DFT results

orthorhombic Li3ClI2 (Imm2, No. 44) by DFT (r2SCAN) → hole mass (harmonic mean over directions) 1.104 m_e
cubic NaCs2NF6 (Fm-3m, No. 225) by DFT (r2SCAN) (remark: doubtful) → hole mass (harmonic mean over directions) 7.219 m_e